Task: estimate the GGA-PBEsol result for HIOSr(11-20) (P63mc) (10.5 Å slab).
Answer: electron affinity 1.96 eV

Task: estimate the r²SCAN result for B_i× in Pd4Si2Sr (P42/mnm) (28 atoms/cell).
Answer: maximum displacement of a host atom from its unrelaxed position 0.260 angstrom

Q: What does GGA-PBEsol give for As substituting for O in Ba2ZrSnO6 (Fm-3m) (1 in 24)?
A: The energy of substitution is 8.29 eV.

Q: What does r²SCAN give for the (010) surface of HfNbTi2C4 (Cm) (6.3 Å film)?
A: The mean nearest-neighbour distance is 2.052 angstrom, the vertical distance between the film's topmost and bottommost nuclei is 4.678 angstrom and the closest atom–atom distance is 2.011 angstrom.

Q: What does r²SCAN give for RuNi4Al5 (P4/m)?
A: The electronic density of states near the Fermi level (within about 0.2 eV) is 0.442 states/eV per atom.

Task: estimate the r²SCAN result for the (100) surface of WPt4Cu3 (I4/mmm) (7.8 Å film).
Answer: electronic density of states near the Fermi level (within about 0.2 eV) 0.663 states/eV per atom

Task: estimate the HSE06 result for Sb_Te (site 2 of 3) in ordered ZnS0.25Te0.75 (R3m) (1 out of 12).
Answer: computed electronic gap between occupied and empty levels 0.000 eV

Q: What does HSE06 give for Al2NiTi (P3m1)?
A: The electronic density of states near the Fermi level (within about 0.4 eV) is 0.360 states/eV per atom.

Q: What does AM05 give for Zn_As in AlAsC2Mn4 (P-6m2) (1 out of 4)?
A: The electronic density of states near the Fermi level (within about 0.4 eV) is 0.698 states/eV per atom, the spin polarisation near the Fermi level is -19.00 % and the largest on-site spin moment is 2.177 μ_B.

Q: What does GGA-PBEsol give for the (101) surface of Ti4Fe5Ga (P4/mmm) (11.4 Å film)?
A: The magnetic moment is 0.24 μB/atom.

Q: What does HISS give for F_i× in O8Ti3W (Pmm2) (24 atoms/cell)?
A: The total magnetization of the cell is 3 μ_B and the largest on-site spin moment is 0.612 μ_B.

Q: What does r²SCAN give for the (110) surface of LaBiO2Se (P21/m) (10.3 Å film)?
A: The E_surf is 0.58 J/m^2.

Task: estimate the LAK result for BaNbO6PbTa (I4/mmm) (remark: doubtful: it includes the strain energy of another functional's geometry).
Answer: formation energy from the elements -2.70 eV/atom

Task: estimate the LDA result for KPZn (P63/mmc).
Answer: computed electronic band gap 0.94 eV

Task: estimate the r²SCANh result for Si_As in AsFrK2 (Fm-3m) (1 out of 8).
Answer: total magnetization of the cell 1 μ_B and largest on-site spin moment 0.177 μ_B

Q: What does HSE06 give for BiO4Sc (P2/c)?
A: The computed electronic band gap is 2.79 eV.